Compound, System, Functional, Remark, Average length of the stretching bonds [Å], Cartesian force constant of the bonded pair projected onto the bond axis [eV/Å²]
α-cristobalite SiO2(101) with 4.9 single silanols per nm², "band of the Zr-Cl stretch of Cl bonded to Zr (mixed with the skeletal bend at Hf bonded to five O; one mode per cell) at the reacting site after the step Hf-O-H* + ZrCl4 → Hf-O-ZrCl3* + HCl (earlier: HfCl4 binds at O-H and loses Cl as HCl, then H2O replaces the grafted group's Cl with OH, releasing HCl (three times)), 1.6 nm² cell", r2SCAN+rVV10, the product may have lower forms, 2.428, 9.1